Simulation summary

Hf6FeGe2 (space group P-62m) was studied in r2SCAN with spin–orbit coupling, where its anisotropy constant K equals 1.91 MJ/m³ and its magnetic anisotropy energy (MAE) equals 2.0 meV per magnetic atom.